Calculated properties

harmonic transition-state theory on r2SCAN+rVV10//rev-vdW-DF2 run on reaction Rh(MeCp)* + H* → Rh* + MeCpH* on Rh(100), MeCpH: 1-methylcyclopentadiene (remark: the same calculation in rev-vdW-DF2 missed its lab check on barriers; the saddle is only one stage's, and another may be higher; the barrier may be far too high, as the path may not begin at the reactant's lowest pose; DFT didn't follow the whole path) finished: 300 °C reverse rate constant per site at unit coverages, log10(k/s⁻¹) = 6.5
harmonic transition-state theory on RPBE//rev-vdW-DF2 run on the reaction Si2H6* → 2 SiH3* on Ni/Si-terminated NiSi(111) precovered with 8.6 CO per nm², 1.16 nm² cell (remark: the surface itself rearranges; the layer rearranges into a higher form than its reference, and a lower one may exist; the saddle has no imaginary mode on a rigid slab; DFT didn't follow the whole path) finished: 300 °C reverse rate constant per site at unit coverages, log10(k/s⁻¹) = -15.0
harmonic transition-state theory on optB88-vdW//rev-vdW-DF2 run on dissociation of adsorbed BH2OC(CH3)(CHC(CH3)(O)) into adsorbed BHOC(CH3)(CHC(CH3)(O)) and an adsorbed H atom on the (211) surface of Ir (remark: the same calculation in rev-vdW-DF2 missed its lab check on barriers; the path may not begin at the reactant's pose; no saddle, as the path falls straight to the products) finished: 300 °C reverse rate constant per site at unit coverages, log10(k/s⁻¹) = 6.1, common logarithm of the reaction probability per molecule striking the surface from the gas at 300 °C = 0.0
harmonic transition-state theory on rev-vdW-DF2 run on HCOOH* → CHOH* + O* on Ru(0001) at an hfac precoverage of 1.3 nm⁻², 1.59 nm² cell, hfac: hexafluoroacetylacetonate (remark: this method missed its lab check on clean surfaces' barriers) finished: 300 °C reverse rate constant per site at unit coverages, log10(k/s⁻¹) = -0.2